Within r²SCAN, Al3CoTa2 (space group R-3m, #166) is found to have an a-axis length of 5.064 angstrom, a length of lattice vector c of 11.77 angstrom, a crystallographic density D_x of 9.559 g/cm³, a ⟨d_NN⟩ of 2.590 angstrom and a mean Co–neighbor distance (6 nearest neighbors) of 2.447 angstrom.

Within r²SCAN, the point defect Cd_Hg in HgCuAgGeSe4 (space group I-4, #82) (substitution level 1/4) is found to have an a-axis length of 5.918 angstrom, a length of lattice vector c of 11.33 angstrom, an average distance from the dopant site to its 4 nearest neighbors of 2.692 angstrom and a relative variation of the volume per atom of -0.088 %.

Within r²SCAN, BiY4Te3 (space group I4/mmm, #139) is found to have an a-axis length of 6.202 angstrom and a length of lattice vector c of 12.42 angstrom.

Within r²SCAN, the point defect Sb_Co in ε-CoSi (substitution level 1/16) is found to have an a-axis length of 4.455 angstrom, an average distance from the dopant site to its 13 nearest neighbors of 2.657 angstrom and a relative variation of the volume per atom of 5.016 %.

Within r²SCAN, Cu substituting for Rh (site 4 of 4) in Ru3Rh4Co7 (space group P3m1) (25% Cu) is found to have an a-axis length of 2.617 angstrom, a length of lattice vector c of 28.93 angstrom, an average distance from the dopant site to its 12 nearest neighbors of 2.610 angstrom and a relative variation of the volume per atom of -1.039 %.

Pb substituting for Y in YSc4AlN6 (space group P2/m) (1 in 4) was studied in r²SCAN, where its a-axis length equals 5.534 angstrom, its b-axis length equals 3.184 angstrom, its length of lattice vector c equals 7.799 angstrom, its average distance from the dopant site to its 6 nearest neighbors equals 2.298 angstrom and its relative variation of the volume per atom equals -0.434 %.

Within r²SCAN, Ni substituting for Pd (10-fold site) in ScPdSn (space group P-62c) (1 in 12) (remark: doubtful: the k-mesh, or the interpolation on it, may be too coarse) is found to have an a-axis length of 7.457 angstrom and a length of lattice vector c of 7.210 angstrom.

Within r²SCAN, the point defect Y_Zr (6-fold site) in AlZr3C2 MAX phase (substitution level 1/18) is found to have an a-axis length of 3.348 angstrom, a length of lattice vector c of 20.03 angstrom, an average distance from the dopant site to its 6 nearest neighbors of 2.473 angstrom and a relative variation of the volume per atom of 1.248 %.

Within r²SCAN, the point defect As_Sn in Sn4Ir4In2Ba (space group I-42m, #121) (substitution level 1/12) is found to have an a-axis length of 7.137 angstrom, a length of lattice vector c of 9.522 angstrom, an average distance from the dopant site to its 4 nearest neighbors of 2.486 angstrom and a relative variation of the volume per atom of -0.881 %.

InCoTi2 (space group C2/m, #12) was studied in r²SCAN, where its a-axis length equals 12.54 angstrom, its b-axis length equals 3.094 angstrom, its length of lattice vector c equals 6.933 angstrom, its crystallographic density D_x equals 6.702 g/cm³, its ⟨d_NN⟩ equals 2.450 angstrom and its angle β between the conventional lattice vectors a and c equals 96.84 degrees.

Y6Ge2Se3S (space group P-1, #2) was studied in r²SCAN, where its a-axis length equals 4.086 angstrom, its b-axis length equals 8.198 angstrom and its length of lattice vector c equals 9.158 angstrom.

Within r²SCAN, the point defect Ga_Ni (site 2 of 2) in WNiO4 (space group C2/m, #12) (substitution level 1/4) is found to have an a-axis length of 9.556 angstrom, a b-axis length of 8.723 angstrom, a length of lattice vector c of 7.794 angstrom, an average distance from the dopant site to its 6 nearest neighbors of 1.992 angstrom and a relative variation of the volume per atom of 0.232 %.